Simulation summary

With r²SCAN, we obtain for an O atom (bonded to 3 Ga at 1.85 to 1.92 Å) in amorphous In-Ga-Zn oxide (In:Ga:Zn = 1:2:1) (defect-free, quenched sample 7) (remark: such values missed their lab check; a learned potential made the glass) a C_Q (e²qQ/h) of ¹⁷O of 4.76 MHz and an asymmetry η$_{Q}$ of the quadrupole coupling tensor of 0.37.